a-InGaZnO4, O atom (bonded to 1 In and 2 Ga; 2.75 Å from the defect) at an O vacancy with one H 2.2 Å away (charge -1; as H on metal; the missing O was bonded to 1 In, 1 Ga and 1 Zn; the metals nearest to the vacant site are In at 1.6 Å, Ga at 1.7 Å, Zn at 2.5 Å, Zn at 2.7 Å and Ga at 3.7 Å) by r2SCAN (remark: not checked against measurements; a learned potential made the glass; metals trap two of the electrons, and in HSE06 such forms are almost never as stable as charge +1; without the cell's charged background, about 0.2 eV higher per unit of positive charge; with the core hole its sign may differ) → initial-state O 1s core-level binding energy shift relative to the O average in the defect-free film -0.10 eV, ΔE_B(O 1s, initial state) with respect to the same site in the defect-free cell -0.13 eV
amorphous In-Ga-Zn oxide (In:Ga:Zn = 1:4:1), O atom (bonded to 1 In and 3 Ga; 3.33 Å from the defect) at interstitial H (charge +1; as a hydroxyl; nearest metals Zn at 2.4 Å, Ga at 2.6 Å, In at 2.7 Å, Ga at 2.9 Å and Ga at 3.3 Å) by r2SCAN (remark: not checked against measurements; a learned potential made the glass; without the cell's charged background, about 0.2 eV higher per unit of positive charge; with the core hole its sign may differ) → initial-state O 1s core-level binding energy shift relative to the O average in the defect-free film 0.48 eV, ΔE_B(O 1s, initial state) with respect to the same site in the defect-free cell 0.18 eV
a-GaZnO (Ga:Zn = 1:5), O atom (bonded to 4 Zn; 2.71 Å from the defect) at an O vacancy holding one H (charge -1; as H on metal; the missing O was bonded to 1 Ga and 2 Zn; nearest metals Ga at 1.5 Å, Zn at 1.5 Å, Zn at 1.9 Å, Zn at 3.1 Å and Zn at 3.2 Å) by r2SCAN (remark: not checked against measurements; a learned potential made the glass; it may ionize in a larger cell; metals trap two of the electrons, and in HSE06 such forms are almost never as stable as charge +1; without the cell's charged background, about 0.2 eV higher per unit of positive charge; with the core hole its sign may differ) → initial-state O 1s core-level binding energy shift relative to the O average in the defect-free film -0.10 eV, ΔE_B(O 1s, initial state) with respect to the same site in the defect-free cell 0.03 eV
a-InGaO (In:Ga = 1:2), O atom (neighbours Ga at 1.88 Å (which has 5 O), Ga at 2.01 Å (6 O), In at 2.17 Å (6 O), In at 2.34 Å (6 O); 2.69 Å from the defect) at an O vacancy (charge +2; the missing O was bonded to 1 In and 2 Ga; nearest metals Ga at 2.1 Å, In at 2.1 Å, Ga at 2.2 Å, Ga at 2.6 Å and Ga at 3.4 Å) by r2SCAN (remark: not checked against measurements; a learned potential made the glass; without the cell's charged background, about 0.2 eV higher per unit of positive charge; with the core hole its sign may differ) → initial-state O 1s core-level binding energy shift relative to the O average in the defect-free film 0.34 eV, ΔE_B(O 1s, initial state) with respect to the same site in the defect-free cell 0.88 eV